First-principles data

At the a calculation of effective masses (r2SCAN on HSE06's structure, without spin-orbit coupling) level, Sr2PbO4 in Pbam, no. 55 shows a separation ΔE between the top valence band and the next lower band at the hole band edge of 0.11 eV. At the a calculation of effective masses (r2SCAN on HSE06's structure, without spin-orbit coupling) level, Pt3P2S8 in P-3m1 shows a separation ΔE between the top valence band and the next lower band at the hole band edge of 0.25 eV. At the a calculation of effective masses (r2SCAN on HSE06's structure, without spin-orbit coupling) level, Zn3Al2Se6 in R3 shows a separation ΔE between the top valence band and the next lower band at the hole band edge of 0.22 eV. At the a calculation of effective masses (r2SCAN on HSE06's structure, without spin-orbit coupling) level, CdZn7Se8 in F-43m, no. 216 shows a separation ΔE between the top valence band and the next lower band at the hole band edge of 0.00 eV. According to DFT (r2SCAN), CaB2C6 in Amm2 (remark: or more) has a separation ΔE between the top valence band and the next lower band at the hole band edge of 3.00 eV. According to a calculation of effective masses (r2SCAN on HSE06's structure, without spin-orbit coupling), In2SnO5 in Cmcm has a separation ΔE between the top valence band and the next lower band at the hole band edge of 0.17 eV. At the a calculation of effective masses (r2SCAN on HSE06's structure, without spin-orbit coupling) level, NaScP2S6 in P-31c, no. 163 shows a separation ΔE between the top valence band and the next lower band at the hole band edge of 0.00 eV. According to DFT (r2SCAN), beta-SnSe has a separation ΔE between the top valence band and the next lower band at the hole band edge of 1.11 eV. At the a calculation of effective masses (r2SCAN on HSE06+D3's structure, without spin-orbit coupling) level, wurtzite-stannite Cu2MgSiS4 shows a separation ΔE between the top valence band and the next lower band at the hole band edge of 0.14 eV. According to a calculation of effective masses (r2SCAN on HSE06's structure, without spin-orbit coupling), K2ZnTiO4 in Pca21, no. 29 has a separation ΔE between the top valence band and the next lower band at the hole band edge of 0.02 eV. At the DFT (r2SCAN) level, PbAuO2 in P-1 shows a separation ΔE between the top valence band and the next lower band at the hole band edge of 0.98 eV. According to DFT (r2SCAN), ZnInGaO4 in R3m, no. 160 has a separation ΔE between the top valence band and the next lower band at the hole band edge of 0.00 eV, a smallest energy separation to the next band among states near the valence band maximum of 0.00 eV and an energy separation between the VBM and the opposite-spin valence band edge of 0.00 eV. According to a calculation of effective masses (r2SCAN on HSE06's structure, without spin-orbit coupling), Mg2AlSbN4 in Pmn21 has a separation ΔE between the top valence band and the next lower band at the hole band edge of 0.11 eV. At the a calculation of effective masses (r2SCAN on HSE06's structure, without spin-orbit coupling) level, GaAl2N3 in Cm, no. 8 shows a separation ΔE between the top valence band and the next lower band at the hole band edge of 0.04 eV. At the a calculation of effective masses (r2SCAN on HSE06's structure, without spin-orbit coupling) level, Ba3SrO4 in Pm-3m, no. 221 shows a separation ΔE between the top valence band and the next lower band at the hole band edge of 0.00 eV. At the DFT (r2SCAN) level, Bi2AsS2 in C2/m shows a separation ΔE between the top valence band and the next lower band at the hole band edge of 0.33 eV. According to a calculation of effective masses (r2SCAN on HSE06's structure, without spin-orbit coupling), MgZn2Se3 in Cc has a separation ΔE between the top valence band and the next lower band at the hole band edge of 0.01 eV. According to a calculation of effective masses (r2SCAN on HSE06's structure, without spin-orbit coupling), Nd2SiS5 in P21/c, no. 14 has a separation ΔE between the top valence band and the next lower band at the hole band edge of 0.19 eV. According to a calculation of effective masses (r2SCAN on HSE06+D3's structure, without spin-orbit coupling), wurtzite-stannite Li2CdGeS4 has a separation ΔE between the top valence band and the next lower band at the hole band edge of 0.08 eV. According to a calculation of effective masses (r2SCAN on HSE06's structure, without spin-orbit coupling), PbB4O7 in Pmn21 has a separation ΔE between the top valence band and the next lower band at the hole band edge of 0.38 eV. According to DFT (r2SCAN), CdGeP2 chalcopyrite has a separation ΔE between the top valence band and the next lower band at the hole band edge of 0.23 eV. At the DFT (r2SCAN) level, YAl3N4 in Cm, no. 8 shows a separation ΔE between the top valence band and the next lower band at the hole band edge of 0.35 eV, a smallest energy separation to the next band among states near the valence band maximum of 0.23 eV and an energy separation between the VBM and the opposite-spin valence band edge of 0.00 eV. At the a calculation of effective masses (r2SCAN on HSE06's structure, without spin-orbit coupling) level, ZnAl2GeN4 in I-42m shows a separation ΔE between the top valence band and the next lower band at the hole band edge of 0.00 eV. At the DFT (r2SCAN) level, Bi2GeS4 in R-3m, no. 166 shows a separation ΔE between the top valence band and the next lower band at the hole band edge of 1.10 eV.